Computed values

r2SCAN meta-GGA predicts that orthorhombic CoNi2Rh [Ama2] has a log moment slope with log volume of 0.59 and a hydrostatic bulk modulus of 226 GPa.

r2SCAN meta-GGA predicts that monoclinic CaEu2SbO6 [P21/c] has a log moment slope with log volume of 0.02 and a hydrostatic bulk modulus of 138 GPa.